Computed values

At the GGA-PBEsol level, Ga<sub>6</sub>AlAs<sub>6</sub>Sb (R3m, No. 160) shows an average volume per atom of 23.6 Å³ per atom.